Simulation summary

With GGA-PBEsol, we obtain for InCu2Ga3O6 in C2/m, No. 12 (remark: doubtful: the cell and its end members may not have kept one structure) an energy relative to the composition-weighted average of CuGaO2 and InGaO2 in their R-3m forms of 80.72 meV atom⁻¹.